compound  system  functional  cell length a [Å]  cell parameter along the c axis [Å]  density [g/cm3]  average nearest-neighbor distance ⟨d<sub>NN</sub>⟩ [Å]  minimum distance from Ca to its nearest neighbors [Å]  maximum distance from Ca to its first-shell neighbors [Å]  observed
dolomite-type CaB<sub>2</sub>SnO<sub>6</sub>  at 8 gigapascals  DFT-PBE  4.852  15.70  4.301  1.540  2.322  2.322  CaB2SnO6 (R-3) at ambient pressure: a = 4.86, c = 15.95 Å; CaB2SnO6 (nordenskiöldine, dolomite type, R-3) at ambient pressure: density = 4.2 g/cm³ (natural mineral)